[LC-ωPBE-D3(BJ)/SMD//B3LYP-D4] aqueous oxidation of the Si-Si bond of Si(SiH3)2(OH)-SiH3 (a cluster model of silicon) by H2O2 with H3O⁺, concerted oxidation pathway, 3 extra explicit waters, 1 mol L⁻¹ pre-associated etchant (remark: this method missed its lab check): free energy of activation ΔG_act (25 °C, max. rise from reactants or any prior minimum) = 139.5 kJ mol⁻¹, log10 of the Eyring rate constant per bond (s⁻¹) at 25 °C and 1 M preassociated etchant = -11.6
[ωB97M-V/C-PCM//B3LYP-D4] Si–O bond cleavage in Si(OH)F₂-OSiH₃ (SiO₂ cluster model) by HF with H₃PO₄ in aqueous solution, microsolvated by 3 additional H2O, c(preassociated etchant) = 1 mol/L, associative path (remark: this method missed its lab check): free energy of activation ΔG_act (25 °C, max. rise from reactants or any prior minimum) = 61.0 kJ mol⁻¹, log10 of the Eyring rate constant per bond (s⁻¹) at 25 °C and 1 M preassociated etchant = 2.1